Simulation summary

crystal & symmetry & functional & calculated min. direct gap [eV] \\
\hline
chalcopyrite BeSiAs2 & I-42d & PBE+D2 & 1.067 \\